Q: What does r2SCAN molecular dynamics give for the recoil ejection of W from the surface of (110) surface of tungsten, initially bare, with 4.7 chlorine atoms added per square nanometer (kick along the outward normal to W, 10 W-W and 2 W-Cl bonds to the surface, 1.83 Å below the highest atom, 0.85 nm² cell at 0 K, one trajectory at 13.31 eV recoil)?
A: The rise of the W (at 15.08 fs) is 0.55 Å, the rise of the W (at 31.74 fs) is 1.08 Å, the rise of the W (at 47.96 fs) is 1.52 Å, the rise of the W (at 70.16 fs) is 2.05 Å, the rise of the W (at 95.94 fs) is 2.58 Å and the rise of the W (at 122.73 fs) is 3.03 Å.

Q: What does HSE06 give for the O(P)–O(P) center in zinc-blende InP (space group F-43m) (charge +1, spin 1/2, about Cs symmetry, nucleus: O with 4 In at 2.27 to 2.43 Å, part of the defect, 2.43 Å from the atom with the most spin) (remark: this charge is never the stable one)?
A: The net p spin on the atom (in its PAW sphere) is 0.046 electrons.

Q: What does r2SCAN give for a Ga vacancy near the interface of SiO2 on the polar faces of Al0.25Ga0.75N (3.9 Å into the Al0.25Ga0.75N from interface 2, the N face, (000-1), of Al0.25Ga0.75N against SiO2, at a site bonded to 4 N) (remark: one site in one model; the defect moves or rebonds away from this site; not converged with the cell's size; a broken-symmetry spin state; the same calculation in HSE06 missed its lab check)?
A: The effective correlation energy U (charge +2) is 0.44 eV.

Q: What does rev-vdW-DF2 give for the band of the rock of CH3 bonded to C (mixed with the symmetric N-C stretch of CH bonded to two C and N; the 5th highest in wavenumber of 8 such; one mode per cell) at the reacting site after the step SiH3(NiPr2) → SiH3* + NiPr2* on Mo(110) (clean) (A_cell = 1.1 nm²) (remark: not checked against measurements; the product may have lower forms)?
A: The infrared intensity (per cell, field normal to the surface) is 1.7 km/mol.